Simulation summary

r2SCAN+rVV10 gives RbThSe2F (#11) an elastic constant C44 of 18.4 GPa, an elastic constant C55 of 4.9 GPa, an elastic constant C66 of 14.0 GPa, an elastic constant C15 of 1.8 GPa, an elastic constant C25 of 0.0 GPa and an elastic constant C35 of -2.0 GPa.
r2SCAN+rVV10 gives PdAuTe4 (P2/m) an elastic constant C46 of 14.0 GPa.
r2SCAN+rVV10 gives YVSe4 (yttrium vanadium selenide) (#2) an elastic constant C44 of 5.9 GPa, an elastic constant C55 of 7.0 GPa, an elastic constant C66 of 11.7 GPa, an elastic constant C14 of 1.5 GPa, an elastic constant C15 of -2.6 GPa and an elastic constant C16 of -6.8 GPa.
r2SCAN+rVV10 gives GaSeS (#1) an elastic constant C11 of 98.6 GPa, an elastic constant C12 of 7.5 GPa, an elastic constant C13 of 18.8 GPa, an elastic constant C22 of 57.1 GPa, an elastic constant C23 of 17.7 GPa and an elastic constant C33 of 64.3 GPa.
r2SCAN meta-GGA gives SrMg6Ga4 (P-6m2) an elastic constant C11 of 74.5 GPa, an elastic constant C12 of 36.2 GPa, an elastic constant C13 of 25.1 GPa, an elastic constant C33 of 101 GPa and an elastic constant C44 of 39.9 GPa.
r2SCAN+rVV10 gives Sn5Te7 (tin telluride) (#12) an elastic constant C44 of 10.4 GPa, an elastic constant C55 of 13.6 GPa, an elastic constant C66 of 20.2 GPa, an elastic constant C15 of -1.2 GPa, an elastic constant C25 of 2.1 GPa and an elastic constant C35 of -0.7 GPa.
r2SCAN meta-GGA gives Sr3Bi2V3O14 (strontium bismuth vanadium oxide) (#2) an elastic constant C24 of -7.1 GPa, an elastic constant C25 of -0.9 GPa, an elastic constant C26 of -4.9 GPa, an elastic constant C34 of -3.1 GPa, an elastic constant C35 of -4.4 GPa and an elastic constant C36 of 5.9 GPa.
r2SCAN meta-GGA predicts that the Sr-Mg-Zn compound Sr5Mg4Zn (#123) has an elastic constant C11 of 32.7 GPa, an elastic constant C12 of 15.0 GPa, an elastic constant C13 of 17.6 GPa, an elastic constant C33 of 29.8 GPa, an elastic constant C44 of 21.8 GPa and an elastic constant C66 of 18.2 GPa.
r2SCAN meta-GGA predicts that Na3Y(CO3)3 (Ama2) has an elastic constant C44 of 32.8 GPa, an elastic constant C55 of 30.0 GPa and an elastic constant C66 of 30.6 GPa.
r2SCAN meta-GGA predicts that LiMo6S8 (lithium molybdenum sulfide) (#148) has an elastic constant C11 of 98.5 GPa, an elastic constant C12 of 46.7 GPa, an elastic constant C13 of 52.4 GPa, an elastic constant C33 of 160 GPa, an elastic constant C44 of 38.8 GPa and an elastic constant C14 of 15.4 GPa.
r2SCAN meta-GGA gives CuFeSe2 (P-42m) an elastic constant C11 of 72.1 GPa, an elastic constant C12 of 28.7 GPa, an elastic constant C13 of 27.1 GPa, an elastic constant C33 of 55.3 GPa, an elastic constant C44 of 21.4 GPa and an elastic constant C66 of 24.8 GPa.
r2SCAN+U gives BaZnCoF6 (barium zinc cobalt fluoride) (#15) an elastic constant C44 of 30.7 GPa, an elastic constant C55 of 30.3 GPa, an elastic constant C66 of 20.8 GPa, an elastic constant C15 of 12.5 GPa, an elastic constant C25 of -13.3 GPa and an elastic constant C35 of -1.1 GPa.
r2SCAN+rVV10 predicts that SrLaGaS4 (P21/m) (remark: elastically unstable) has an elastic constant C11 of 96.2 GPa, an elastic constant C12 of 25.9 GPa, an elastic constant C13 of 33.5 GPa, an elastic constant C22 of 75.0 GPa, an elastic constant C23 of 20.1 GPa and an elastic constant C33 of 100 GPa.
r2SCAN+U gives Mg2Co3O8 (magnesium cobalt oxide) (#2) an elastic constant C45 of 0.8 GPa, an elastic constant C46 of -12.7 GPa and an elastic constant C56 of -1.0 GPa.
r2SCAN meta-GGA gives Ca2GeP2 (#36) (remark: elastically unstable) an elastic constant C44 of 31.0 GPa, an elastic constant C55 of 32.8 GPa and an elastic constant C66 of -22.7 GPa.
r2SCAN meta-GGA predicts that the Mn-Cu-Zn compound MnCuZn6 (#123) has an elastic constant C11 of 165 GPa, an elastic constant C12 of 50.6 GPa, an elastic constant C13 of 100 GPa, an elastic constant C33 of 121 GPa, an elastic constant C44 of 68.9 GPa and an elastic constant C66 of 41.5 GPa.
r2SCAN meta-GGA gives La3Ir2Pt2Ge4 (lanthanum iridium platinum germanide) (#71) an elastic constant C44 of 49.4 GPa, an elastic constant C55 of 48.1 GPa and an elastic constant C66 of 62.4 GPa.
r2SCAN+U predicts that Ba3FeIr2O9 (barium iron iridium oxide) (#194) has an elastic constant C11 of 230 GPa, an elastic constant C12 of 90.2 GPa, an elastic constant C13 of 88.2 GPa, an elastic constant C33 of 247 GPa and an elastic constant C44 of 43.3 GPa.
r2SCAN meta-GGA predicts that the V-Pt compound VPt5 (#65) has an elastic constant C11 of 353 GPa, an elastic constant C12 of 207 GPa, an elastic constant C13 of 215 GPa, an elastic constant C22 of 353 GPa, an elastic constant C23 of 197 GPa and an elastic constant C33 of 360 GPa.
r2SCAN meta-GGA predicts that the Y-Ni-Cu compound Y2Ni2Cu3 (#12) has an elastic constant C46 of 2.4 GPa.
r2SCAN meta-GGA predicts that Ti5MoC6 (titanium molybdenum carbide) (#12) has an elastic constant C44 of 215 GPa, an elastic constant C55 of 214 GPa, an elastic constant C66 of 206 GPa, an elastic constant C15 of -12.6 GPa, an elastic constant C25 of 13.1 GPa and an elastic constant C35 of -0.5 GPa.
r2SCAN meta-GGA gives Ca(HSeO3)2·H2O (#2) an elastic constant C24 of 2.8 GPa, an elastic constant C25 of -5.1 GPa, an elastic constant C26 of -1.2 GPa, an elastic constant C34 of 5.5 GPa, an elastic constant C35 of 0.2 GPa and an elastic constant C36 of -1.1 GPa.
r2SCAN+rVV10 predicts that the Ba-In-Bi compound BaIn2Bi (#63) (remark: elastically unstable) has an elastic constant C11 of 50.6 GPa, an elastic constant C12 of 26.4 GPa, an elastic constant C13 of 23.3 GPa, an elastic constant C22 of 50.8 GPa, an elastic constant C23 of 43.5 GPa and an elastic constant C33 of 51.1 GPa.
r2SCAN+U gives K2FeF5 (potassium iron fluoride) (#12) an elastic constant C44 of 21.5 GPa, an elastic constant C55 of 21.6 GPa, an elastic constant C66 of 20.9 GPa, an elastic constant C15 of 1.5 GPa, an elastic constant C25 of 1.5 GPa and an elastic constant C35 of -2.7 GPa.